DFT results

Within GGA-PBEsol, NaLi3V4O12 (C2) (remark: doubtful: the cell and its end members may not have kept one structure) is found to have a NaVO3–LiVO3 mixing energy (C2/c endmembers as reference) of 0.914 meV atom⁻¹.
Within GGA-PBE, the In_Si defect in NiCo3Si8 (Pm-3m) (1/16 substitution) is found to have a mean density of states in a window of roughly ±0.4 eV centred on E_F of 0.316 states/eV per atom.
Within GGA-PBEsol, GaAl5N6 (P31m) is found to have a single-crystal elastic constant C13 of 103.3 GPa, a single-crystal elastic constant C33 of 365.9 GPa, a single-crystal elastic constant C44 of 105.9 GPa, a VRH Poisson's ratio of 0.255, a Vickers hardness (empirical model) of 17.63 GPa and an isotropic aggregate V_P of 9.707 km s⁻¹.
TiZrHfN3 (P3m1) was studied in GGA-PBE, where its mean density of states in a window of roughly ±0.4 eV centred on E_F equals 0.339 states/eV per atom.
ordered Hf0.5Zr0.5O2 (Pc) was studied in GGA-PBE (remark: doubtful: it includes the strain energy of another functional's geometry), where its ΔE_f equals -3.48 eV/atom.
A nanosheet of ZrHfP2Cl2 (Pm) (1L) was studied in HSE06@PBE (remark: doubtful), where its ionization energy equals 7.02 eV.
Within GGA-PBE, a neutral Hf-on-Zr antisite in Hf3Zr2N5 (C2/m) (30-atom cell) is found to have a mean density of states in a window of roughly ±0.4 eV centred on E_F of 0.322 states/eV per atom.
A nanosheet of NbSe2 (P63/mmc) (1L) was studied in GGA-PBE (remark: doubtful: it includes the strain energy of another functional's geometry), where its ΔE_f equals -0.87 eV/atom.
a (100)-oriented TaTiS2 surface (Imm2) (thickness t = 4.9 Å) was studied in GGA-PBE, where its γ_surf equals 1.24 J m⁻².
HgTiN2 (P3m1) was studied in LDA, where its calculated maximum gap around the Fermi energy equals 1.079 eV and its calculated E_gap (HOMO-LUMO) equals 1.079 eV.
Within GGA-PBEsol, Pd is found to have a Drude ħω_p (rms average over x, y and z) of 7.090 eV and an orientationally averaged ρλ figure of merit of 4.269 10⁻¹⁶ Ω m². In experiments on it, the plasma energy is 5.67 eV (from infrared Drude fit, optical).
CsScCl3 (Pm-3m) was studied in GGA-PBEsol, where its bulk modulus B_0 equals 40 GPa.
Within GGA-PBE, the (11-20) surface of LiScTe2 (R3m) (6.9 Å film) is found to have an ionization energy of 5.22 eV.
Within rSCAN, a (11-20)-oriented In2CS surface (P3m1) (thickness t = 3.8 Å) is found to have a CBM depth below vacuum of 4.00 eV.
a (010)-oriented ZrWSi2 surface (Pmc21) (thickness t = 20.0 Å) was studied in GGA-PBE, where its avg. NN distance r_NN equals 2.535 angstrom, its film thickness measured between the outermost atomic centers equals 18.91 angstrom and its minimum atomic pair distance r_min equals 2.401 angstrom.
rock-salt ZnO (Fm-3m) was studied in GGA-PBE (remark: doubtful), where its a-axis length equals 4.339 angstrom and its avg. NN distance r_NN equals 2.169 angstrom. In experiments on it, a = 4.28 Å (NaCl type).
Li2TaNbO6 (C2) was studied in GGA-PBE (remark: doubtful), where its electron effective mass equals 4.15 m₀.
The (010) surface of WSiGe (Cmmm) (15.9 Å film) was studied in GGA-PBE (remark: doubtful: it includes the strain energy of another functional's geometry), where its γ_surf equals 1.68 J m⁻².
The neutral V_O defect (next to 1 Mg and 2 Si) in ZnMgSi2O6 (R3) (40-atom supercell) was studied in HSE06@PBE, where its calculated maximum gap around the Fermi energy equals 4.062 eV and its calculated E_gap (HOMO-LUMO) equals 4.062 eV.
Within GGA-PBE, the (0001) surface of C40 TaSi2 (P6422) (4.4 Å film) (remark: doubtful: it includes the strain energy of another functional's geometry) is found to have a γ_surf of 2.17 J m⁻².
The Cd_Zn defect (next to 2 S and 2 Se) in Zn3S2Se (Imm2) (1/15 substitution) was studied in HSE06@PBE, where its calculated maximum gap around the Fermi energy equals 2.757 eV and its calculated E_gap (HOMO-LUMO) equals 2.757 eV.
Within LDA, a nanosheet of Bi2MnTe4 (R-3m) (1L) (remark: doubtful) is found to have a direction-averaged hole mass m_h (harmonic mean) of 0.421 m₀.
Within LDA, ordered CdS0.625Se0.375 (Pm) is found to have an a-axis length of 6.768 angstrom, a b-axis length of 4.147 angstrom and a unit cell dimension c of 14.38 angstrom.
Within GGA-PBE, Au5AgLi2 (C222) is found to have a mean density of states in a window of roughly ±0.4 eV centred on E_F of 0.261 states/eV per atom and a LiAg3–LiAu3 mixing energy (I4/mmm endmembers as reference) of -16.82 meV atom⁻¹.